Calculated properties

crystal	symmetry	theory	optical transmission window width above the lowest-energy plasmon [eV]	spectral bandwidth of optical hyperbolicity [eV]	C*$_{ab}$	color coordinate L*	CIELAB red–green component	color coordinate b*
Cs$_{2}$Bi$_{2}$O$_{5}$	P4/mmm	r²SCAN	0.00	1.30	6	45	6	2